Simulation summary

* manganese iron germanide MnFe6Ge (space group P-6m2, #187), Al atom occupying a Fe lattice site (Al_Fe) (site 2 of 2), 1 in 18: HSE06 hybrid DFT (remark: doubtful: the cell isn't fully relaxed) electronic DOS in a window of about ±0.4 eV centered on the Fermi energy 0.337 states/eV per atom, spin polarisation of the electronic states near the Fermi level -35.06 %, total spin magnetic moment of the cell 62.15 μ_B, maximum site-projected spin moment 4.068 μ_B
* Se4TeO (space group C2): r2SCAN+rVV10 E_f -0.05 eV per atom